Task: estimate the r2SCAN+rVV10 result for the band of the rock of BH2 bonded to Ge and Si (one mode per cell) at the reacting site after the step BH3(g) → BH2* + H* (at the two atoms of one dimer (bare Si and bare Ge)) on Si(001)-2×1 with all other surface sites capped by H (computational cell 2.4 nm² in area) (remark: not checked against measurements; other bonds also changed, which the equation doesn't show; the product may have lower forms).
Answer: IIR per cell (E ⊥ surface) 0.0 km/mol

Task: estimate the PBEsol result for the band of the bend of OH bonded to Si (mixed with the antisymmetric Si-O stretch of O bonded to two Si; the higher in wavenumber of 2 such; one mode per cell) at the reacting site before the step O-H* + O-SiH3* → (O)2SiH2* + H2 (earlier: SiH3(NiPr2) binds at O-H and loses NiPr2 as HNiPr2) on a-SiO2 surface at a coverage of 4.1 OH/nm² (computational cell 1.5 nm² in area) (remark: not checked against measurements; one small patch, and a learned potential made the glass; rough, from few k-points).
Answer: infrared band strength per cell, summed over the two in-plane axes 170 km/mol

Q: What does rev-vdW-DF2 give for the band of the antisymmetric N-H stretch of weakly hydrogen-bonded NH2 bonded to Si (one mode per cell) at the reacting site after the step N-H* + HfCl4 → N-HfCl3* + HCl on NH2/NH-terminated β-Si3N4(10-10) (4.5 NH2 nm⁻², 4.5 NH nm⁻²) (computational cell 1.3 nm² in area) (remark: not checked against measurements; the product may have lower forms)?
A: The IIR per cell (E ⊥ surface) is 0.0 km/mol.

Task: estimate the rev-vdW-DF2 result for the band of the antisymmetric C-H stretch of CH2 bonded to C and Zn (mixed with the antisymmetric C-H stretch of CH3 bonded to C; one mode per cell) at the reacting site before the step ZnEt* → Zn* + Et* (earlier: ZnEt2 dissociates at its bond to Et) on pristine Ru(0001) (computational cell 1.0 nm² in area) (remark: not checked against measurements).
Answer: IIR per cell (E ⊥ surface) 0.1 km/mol

Q: What does PBEsol give for the band of the Mo-O stretch of O bonded to Mo (one mode per cell) at the reacting site before the step O-H* + O-MoO2Cl* → (O)2MoO2* + HCl (earlier: MoO2Cl2 binds at O-H and loses Cl as HCl) on hydroxylated monoclinic HfO2(001), with 7.6 bridging OH per nm² (1.1 nm² cell) (remark: not checked against measurements; rough, from few k-points)?
A: The infrared band strength per cell, summed over the two in-plane axes is 57 km/mol.